Simulation summary

crystal & space group & system & theory & result & expt. \\
\hline
Be$_{2}$Zr & P6/mmm & - & r²SCAN+rVV10 & theoretical density 4.45 g/cm3; E$_{hull}$ (compound itself excluded from the hull) 25 meV per atom; energy of cohesion 4.77 eV per atom; total DOS at the Fermi energy 0.56 per eV per atom & density 4.429 g/cm³ (X-ray density) \\
NiYbSb(210) surface & F-43m & - & r²SCAN+rVV10 & electron work function 3.71 eV & - \\
AlLaCaO$_{4}$ & I4mm & - & r2SCAN meta-GGA & volume per atom 12.1 Å³/atom & - \\
ordered Cd$_{0.8}$Zn$_{0.2}$Se & I-4m2 & - & r²SCAN+rVV10 & formation energy -0.74 eV per atom & - \\
La3Ga4Ge4 & P2/m & (001) surface & r²SCAN+rVV10 & γ$_{surf}$ 1.08 J m-2 & - \\
Ag$_{4}$Mg$_{3}$ & R-3 & - & r2SCAN meta-GGA & magnetic moment per atom 0.00 μB per atom & - \\
Nb2Cr2C3 & C2/m & - & DFT (PBEsol) & B$_{0}$ 256 GPa & - \\
Nd$_{2}$TeS$_{2}$ & Pnma & - & the study of doping limits (r²SCAN+rVV10, against HSE06's band edges) & lowest Fermi level attainable by p-type doping, referenced to the VBM -0.16 eV; n-type doping limit below the conduction band minimum -1.37 eV; max(n-type doping limit below CBM, p-type doping limit above VBM) -0.16 eV & - \\
CdCuAsO$_{4}$ & Cmcm & - & r2SCAN meta-GGA & volume per atom 12.5 Å³/atom & - \\
Bi$_{4}$ZnCe$_{2}$ & P-4m2 & - & r²SCAN+rVV10 & theoretical E$_{gap}$ 0.00 eV & - \\
ZrGe$_{2}$ & Cmcm & - & HSE06 hybrid DFT & formation energy -0.67 eV per atom & - \\
Al15Si8BiSe8 & C2 & - & r²SCANh & theoretical E$_{gap}$ 1.57 eV & - \\
alpha-La$_{2}$S$_{3}$ & - & - & HSE06 hybrid DFT & p-type Fermi surface complexity factor calculated with the HSE06 hybrid functional 1.2; smallest eigenvalue of the HSE06 hole effective mass tensor 0.70 m0; largest principal hole effective mass (HSE06) 1.48 m0; min[E$_{VB1}$(k) − E$_{VB2}$(k)] for the top two valence bands near the VBM (HSE06) 0.10 eV; assured p-type complexity factor at the HSE06 level 1.2; assured HSE06 hole DOS effective mass 0.96 m0 & - \\
BiSb$_{15}$Br$_{48}$ & Cm & - & HSE06+D3 & theoretical E$_{gap}$ 3.77 eV & - \\
La4Ga6O15 & Ima2 & - & HSE06 with spin-orbit coupling where it matters, at 300 K & m*$_{DOS}$,e (HSE06) 0.38 m0 & - \\
TiGe & Fm-3m & - & r2SCAN meta-GGA & formation energy -0.54 eV per atom & - \\
Be$_{2}$GeSiN$_{4}$ & I-4 & Ir$_{Ge}$ & r²SCAN, against HSE06's band edges & donor CTL below the CB minimum 2.10 eV; energy of the defect's acceptor level (E$_{VBM}$ = 0) 3.41 eV; ionisation energy of the defect's deepest level with respect to the closer band edge 2.10 eV & - \\
InLa$_{2}$ & P6$_{3}$/mmc & spin polarization neglected & r2SCAN meta-GGA & volume per atom 32.8 Å³/atom & - \\
Zr2CoP & P21/m & - & r2SCAN meta-GGA & maximum local magnetic moment 0.82 μ_B; saturation magnetic polarisation J$_{s}$ 0.00 T; absolute spin polarisation at the Fermi level 0.00 %; energy change from FM to the most stable non-FM ordering -12 meV per magnetic atom & - \\
MoBiO$_{4}$ & Cmcm & - & r²SCAN+rVV10 & B$_{0}$ 139 GPa & - \\
Ti$_{4}$MgN$_{5}$ & I4/m & - & r2SCAN meta-GGA & volume per atom 9.5 Å³/atom & - \\
CoSrB & P4/nmm & - & r2SCAN meta-GGA & B$_{0}$ 57 GPa & - \\
Al$_{2}$InN$_{3}$ & Cmc2$_{1}$ & - & r²SCAN+rVV10 & B$_{0}$ 189 GPa & - \\
MgHf4N5 & I4/m & (001) surface & RPBE & adsorption energy of atomic hydrogen at the GGA-RPBE level -0.327 eV & - \\